DFT-HSE06 predicts that SnK2Cs2GeF12 (C2, #5) has a calculated band gap of 7.7 eV. mBEEF gives Ga6ScY2 (P6/mmm, #191) a calculated band gap of 0.0 eV. DFT-HSE06 gives Cu2ScLuO2S2 (P4mm, #99) a calculated band gap of 2.6 eV. DFT-HSE06 gives Sc2Sr2O5 (C2/m, #12) a calculated band gap of 5.2 eV.